{"formula": "amorphous InGaZnO4 (cooled at 270 K/ps)", "case": "O atom (bonded to 2 Ga and 1 Zn; 3.87 Å from the defect) at an O vacancy (charge +2; the missing O was bonded to 1 In, 1 Ga and 2 Zn; nearest metals Ga at 2.2 Å, In at 2.4 Å, Zn at 2.7 Å, Zn at 2.9 Å and Ga at 3.3 Å)", "xc": "r²SCAN", "remark": "not checked against measurements; a learned potential made the glass; without the cell's charged background, about 0.2 eV higher per unit of positive charge; with the core hole its sign may differ", "initial-state O 1s binding-energy shift (relative to its element's mean in the defect-free film) [eV]": 0.39, "initial-state O 1s binding-energy shift (relative to the same atom without the defect) [eV]": 0.73}